Crystal; Space group; Functional; Bulk elastic modulus [GPa]
Li3NiFeSc3O8; P2; r²SCAN+U; 145